Computed values

formula; space group; case; functional; remark; result; experiment
HfSi2N4; Imma; -; r²SCAN+rVV10; doubtful; hole effective mass (harmonic mean over directions) 0.689 m₀; -
Cu2CsCl3; Cmcm; -; PBEsol; -; hole effective mass (harmonic mean over directions) 3.089 m₀; -
CdS; P63mc; (10-10) biaxial strain, ε = +1.5%; PBEsol; -; "hole effective mass (harmonic mean over directions) 0.287 m₀; ΔE vs. the undeformed cell 2.518 meV atom⁻¹; half-trace of the in-plane stress tensor (compression negative) 1.226 GPa"; unstrained CdS (wurtzite, P63mc): hole mass 0.8 m_e
ordered SrHf0.5Zr0.5O3; I4/m; -; PBEsol; doubtful; hole effective mass (harmonic mean over directions) 2.295 m₀; -
ordered Cd2P3I0.5Cl0.5; C2; (010) biaxial strain, ε = -1.6%; PBE; -; "hole effective mass (harmonic mean over directions) 0.483 m₀; ΔE vs. the undeformed cell 3.083 meV atom⁻¹; half-trace of the in-plane stress tensor (compression negative) -1.159 GPa"; -
Ga2InYO6; P-3m1; -; PBEsol; -; hole effective mass (harmonic mean over directions) 1.957 m₀; -
thortveitite-type Cd2As2O7; C2/m; -; PBE; doubtful: the differences between the cells may be largely numerical noise or rounding; hole effective mass (harmonic mean over directions) 1.711 m₀; -
AlBiLa2O6; P-6m2; -; PBE; -; hole effective mass (harmonic mean over directions) 1.143 m₀; -
NaBr; Cmcm; -; r2SCAN; -; hole effective mass (harmonic mean over directions) 1.400 m₀; -
HfZrO4; Pc; at 4 GPa; r2SCAN; doubtful; hole effective mass (harmonic mean over directions) 3.130 m₀; -
Li2TaNbO6; R3; +1.5% shear strain between [1-100] and [11-20]; PBE; -; hole effective mass (harmonic mean over directions) 1.978 m₀; -
24R-SiC; -; -; GFN1-xTB (tight binding); -; hole effective mass (harmonic mean over directions) 0.882 m₀; SiC (6H, P63mc): hole mass 1 m_e (single overall value)
TiGeSi4N8; I-4; -; PBE; doubtful; hole effective mass (harmonic mean over directions) 2.257 m₀; -
ordered Hf0.25Ti0.75O2; P2/m; ε_biax = -1.5% in the (100) plane, all other strains zero; PBE+U; -; hole effective mass (harmonic mean over directions) 2.116 m₀; -
CaPbZr2O6; I-42m; -; revTPSS; -; hole effective mass (harmonic mean over directions) 1.249 m₀; -
ordered Ge0.5Si0.5O2; C2; external pressure of 3 GPa; LDA; doubtful; hole effective mass (harmonic mean over directions) 2.498 m₀; -
SnSc2PbO6; R32; -; r2SCAN; -; hole effective mass (harmonic mean over directions) 3.164 m₀; -
SnZnO2; P4mm; -; PBE+D3(BJ); doubtful; hole effective mass (harmonic mean over directions) 1.014 m₀; -
Al3P2As; P3m1; -; LDA; -; "hole effective mass (harmonic mean over directions) 0.309 m₀; Voigt–Reuss–Hill shear modulus 47.02 GPa; VRH Young's modulus 118.8 GPa; elastic stiffness constant C11 155.4 GPa; elastic stiffness constant C12 52.58 GPa"; -
MgGeN2; P21/c; (010) biaxial strain, ε = -1%; RPBE; -; "hole effective mass (harmonic mean over directions) 0.875 m₀; ΔE vs. the undeformed cell 1.608 meV atom⁻¹; half-trace of the in-plane stress tensor (compression negative) -1.868 GPa"; -
CsBe2BO3F2; R32; -; PBEsol; -; hole effective mass (harmonic mean over directions) 2.481 m₀; -
GeSi5; Pmma; external pressure of 4.5 GPa; PBE; -; hole effective mass (harmonic mean over directions) 0.206 m₀; -
Bi2ScSbTe6; R3m; -; PBE+D3(BJ); -; hole effective mass (harmonic mean over directions) 0.122 m₀; -
Al2GaInSc2N6; C2; -; PBEsol; doubtful; hole effective mass (harmonic mean over directions) 0.507 m₀; -
AgNaCl2; P-3m1; -; rSCAN; doubtful; hole effective mass (harmonic mean over directions) 1.509 m₀; -
Ti2LaKO6; Pmm2; -; r2SCAN; doubtful; hole effective mass (harmonic mean over directions) 1.377 m₀; -
Zn2MgO3; P3m1; ε_biax = +1.5% in the (10-10) plane, all other strains zero; LDA; -; hole effective mass (harmonic mean over directions) 0.762 m₀; -
rock-salt ZnO; Fm-3m; +0.8% biaxial strain in the (001) plane; WC; -; hole effective mass (harmonic mean over directions) 0.754 m₀; unstrained ZnO (P63mc): hole mass 0.59 m_e (overall value)
ordered W0.25Mo0.75S2; P-6m2; ε_biax = +1% in the (0001) plane, all other strains zero; PBE+D3(BJ); -; "hole effective mass (harmonic mean over directions) 0.681 m₀; ΔE vs. the undeformed cell 2.845 meV atom⁻¹; half-trace of the in-plane stress tensor (compression negative) 2.810 GPa"; -
CrHg2O4; C2/c; -; rev-vdW-DF2; -; hole effective mass (harmonic mean over directions) 0.656 m₀; -
SiGeP2O; P21; (010) biaxial strain, ε = +1.5%; PBEsol; -; "hole effective mass (harmonic mean over directions) 0.747 m₀; ΔE vs. the undeformed cell 2.569 meV atom⁻¹; half-trace of the in-plane stress tensor (compression negative) 1.551 GPa"; -
BaSrHfZrO6; P2/m; at 6 GPa; PBE; -; hole effective mass (harmonic mean over directions) 1.259 m₀; -